| formula | symmetry | case | functional | remark | result |
|---|---|---|---|---|---|
| Ti2ZnN MAX phase | - | +1% (0001) biaxial strain | PBEsol+DMFT | - | largest persistent d-electron local moment in the paramagnet 0.087 μ_B; maximum instantaneous local moment of a d shell 1.576 μ_B; effective mass enhancement 1.176 |
| ordered Tl2Sb0.5P0.5Bi | I-4 | lattice fixed to that of In4SbPBi2 | DFT-PBEsol | - | density of states within about 0.2 eV of the Fermi energy 0.145 states/eV per atom |
| ordered KLiSe0.5Te0.5 | P4mm | [110] axis strained uniaxially by +2.4% | HISS | - | minimum optical phonon frequency ω_min at the Γ point (imaginary modes negative) 79.18 cm⁻¹ |
| BaMgO2 | P4/mmm | - | DFT (r2SCAN) | - | calculated Eg 0.75 eV |
| ZrP2O6F2 | P-3m1 | - | r²SCAN+D3(BJ) | without LO-TO splitting | maximum zone-center phonon frequency (no LO-TO splitting) 1157 cm⁻¹ |
| CdInSbS | R3m | - | DFT-PBEsol | - | Hill shear modulus 18.00 GPa; VRH-averaged elastic modulus E 48.02 GPa; C11 76.80 GPa; C12 35.47 GPa; C13 31.22 GPa; C33 83.98 GPa |
| hexagonal diamond Si | P63/mmc | +1.5% biaxial (0001) strain at constant perpendicular cell length | SCC-DFTB (tight binding) | - | E_strained − E_unstrained 6.821 meV/atom; average in-plane normal stress (+ tensile, − compressive) 3.475 GPa |
| CaIn2PbBr6 | R3 | [0001] axis strained uniaxially by -3% | DFT (r2SCAN) | - | E_strained − E_unstrained 0.955 meV/atom; uniaxial normal stress (compression negative) -0.278 GPa |
| ordered GaSe0.5S0.5 | R3m | [1-100] axis strained uniaxially by -0.5% | DD-RSH-CAM+SOC | - | calculated Eg 2.25 eV |
| MgHg4S5 | I-4m2 | - | r²SCAN+D3(BJ) | - | calculated Eg 0.41 eV |
| vacancy-ordered double perovskite Cs2TeBr6 | Fm-3m | - | HSE06@PBE | - | calculated smallest direct gap 2.936 eV |
| YRhPtAu | Pmmm | - | r²SCAN+SOC | - | calculated Eg 0.00 eV |